[r²SCAN molecular dynamics] 4H-SiC(0001):H, one H per outermost Si atom, recoil ejection of C from the surface, kick 50° from the outward normal at a random open azimuth to the C atom, which has 4 C-Si bonds to the surface and lies 2.10 Å below the highest atom, 0.98 nm² cell at 0 K, one trajectory after a recoil of 21.06 eV: maximum restoring force on the C atom = 6.40 eV/Å, displacement of C along the outward surface normal at the maximum restoring force = 0.40 Å, off-normal flight angle at the point of C escape = 34 degrees, E_kin,∥(C) on clearing the surface = 0.40 eV, slab kinetic energy as the C atom clears the surface = 3.02 eV, Δr_max of the slab atoms as the ejected C comes clear = 1.56 Å